Computed values

ordered PbSe<sub>0.25</sub>Te<sub>0.5</sub>S<sub>0.25</sub> (Cmmm) by DFT (LDA) (remark: doubtful: it includes the strain energy of another functional's geometry) => energy of mixing from Pb4SeTe3 and Pb4SeS3 in the Cmmm structure 54.88 meV/atom